Calculated properties

Calculations on beta-cristobalite SiO2 (space group I-42d) (+4.5% shear strain between [110] and [001]) with N12 yield an energy relative to the unstrained cell of 3.421 meV/atom and a shear stress of 2.071 GPa. Calculations on VW3CN (space group Imm2) (-1.5% biaxial strain parallel to (010)) with DFT-r2SCAN (remark: without LO-TO splitting) yield a highest zone-center phonon frequency of 778 cm⁻¹. With DFT-r2SCAN, we obtain for CdCN2 (space group R-3m) (-1.5% biaxial strain parallel to (11-20)) (remark: without LO-TO splitting) a highest zone-center phonon frequency of 2088 cm⁻¹. With r2SCAN+D3(BJ), we obtain for BaCO3 (space group Imm2) a formation energy of -2.44 eV per atom. As measured, BaCO3 (Pnma) has a formation enthalpy of -1213 kJ/mol (298 K). Calculations on PdMoZr2 (space group P4/mmm) with BEEF-vdW yield a density of states within about 0.2 eV of the Fermi level of 0.659 states/eV per atom, a mean Fermi velocity of 3.692 10⁵ m/s, a shear modulus (Hill average) of 48.54 GPa, a Young's modulus (Hill average) of 130.5 GPa, an elastic constant C11 of 229.3 GPa and an elastic constant C12 of 104.7 GPa. Calculations on Pb4Bi2O (space group I4/mmm) with vdW-DF-cx yield a bulk modulus of 50 GPa. Calculations on AlRhF6 (space group R-3) (-1.5% uniaxial strain along [1-100]) with DFT-PBEsol yield a static dielectric constant of 5.3. Calculations on Pt3Co (space group C2/m) (+3.6% biaxial strain parallel to (001)) with PET-OMat-S (machine-learned potential) yield an energy relative to the unstrained cell of 32.07 meV/atom and a mean in-plane stress, positive in tension of 9.159 GPa. Calculations on Cu3Mo (space group Pmmn) with SevenNet-0 (machine-learned potential) yield a lowest optical phonon at the zone centre (negative if imaginary) of 72.83 cm⁻¹. Calculations on 1T-TiSe2 (space group P-3m1) ([1-100], [0001] shear strain component = +3%) with r2SCAN+D3(BJ) yield a density of states within about 0.2 eV of the Fermi level of 0.232 states/eV per atom, a mean Fermi velocity of 3.273 10⁵ m/s, an energy relative to the unstrained cell of 0.854 meV/atom and a shear stress of 0.396 GPa. Calculations on Zn2PdLaCa (space group Imm2) with DFT-r2SCAN yield a longest distance from La to its first shell of neighbours of 3.835 Å. Calculations on MgRbAsBr5Cl (space group P1) with evGW0@r2SCAN yield a calculated band gap of 5.35 eV. Calculations on Mg2YSbO6 (space group R-3) with r2SCAN+D3(BJ) yield a mean electron effective mass of 0.44 electron masses. With DFT-HSE06, we obtain for SnZnLi2Se2Te2 (space group C2) (in the unit cell of Li2CdSnSe2Te2) a calculated smallest direct gap of 1.566 eV. With DFT-PBEsol, we obtain for La3GeS2 (space group P-3m1) a resistivity times mean free path, ρλ (in the basal plane) of 26.15 10⁻¹⁶ Ω m², a resistivity times mean free path, ρλ (along c) of 22.18 10⁻¹⁶ Ω m², a Poisson's ratio (Hill average) of 0.275, a longitudinal speed of sound in a polycrystal of 4.636 km/s, a transverse speed of sound in a polycrystal of 2.582 km/s and an elastic Debye temperature of 287.9 K. Calculations on BiInBa2O6 (space group R-3) with MACE-MPA-0 (machine-learned potential) yield a lowest optical phonon at the zone centre (negative if imaginary) of 24.88 cm⁻¹. With MACE-MPA-0 (machine-learned potential), we obtain for CaCuP (space group P63/mmc) a volume of 18.5 Å³ per atom. With LAK, we obtain for CuAl3N2S2 (space group P-4m2) a volume of 14.2 Å³ per atom. Calculations on FrKF2 (space group R-3m) (-3.6% biaxial strain in the (0001) plane) with DFT-PBEsol (remark: without LO-TO splitting) yield a highest zone-center phonon frequency of 257 cm⁻¹. Calculations on InAl5N4P2 (space group R3) with PET-OMat-S (machine-learned potential) yield a bulk modulus of 108 GPa. Calculations on La3ScS4 (space group Pm-3m) with r2SCAN-L yield a formation energy of -2.17 eV per atom. Calculations on ordered Zr0.5Ti0.5Si (space group Pmn2_1) with DFT-HSE06 yield a calculated band gap of 0.00 eV. Calculations on Sn4SSeTe2 (space group R3m) (+3.6% biaxial strain parallel to (11-20)) with PET-OMat-S (machine-learned potential) (remark: doubtful: the cells may differ in a second way, such as a distortion that only some of them made, so their differences needn't come from the stated change) yield a lowest optical phonon at the zone centre (negative if imaginary) of 26.75 cm⁻¹. With DFT-PBEsol, we obtain for Cd2Zn3S3Se2 (space group Imm2) (+1% biaxial strain in the (010) plane) a lowest optical phonon at the zone centre (negative if imaginary) of 43.17 cm⁻¹. With PET-OMat-S (machine-learned potential), we obtain for Th3P4-type Ti3N4 (space group I-43d) a formation energy of -1.30 eV per atom. Calculations on PtSO4 (space group I-4) with M06-SX yield a calculated band gap of 4.38 eV. Calculations on Ti2Ir2NiCuAl2 (space group P-4m2) with DFT (LDA) yield a volume of 13.3 Å³ per atom. With PET-OMAD-S (machine-learned potential), we obtain for TiCdAg2Se2Te2 (space group Fmm2) a volume of 28.4 Å³ per atom. Calculations on SnSrS2 (space group R-3m) with vdW-DF2 (remark: without LO-TO splitting) yield a highest zone-center phonon frequency of 231 cm⁻¹. With DFT (LDA), we obtain for Pd6WTa (space group Cmmm) (remark: doubtful: it includes the strain energy of another functional's geometry) an energy of mixing from TaPd3 and WPd3 in the I4/mmm structure of -5.672 meV/atom. Calculations on Al4InP3Sb2 (space group R3m) with DFT-PBEsol (remark: doubtful) yield a mean electron effective mass of 0.37 electron masses. Calculations on Mg6HfO8 (space group Fm-3m) with TASK yield a calculated band gap of 7.04 eV.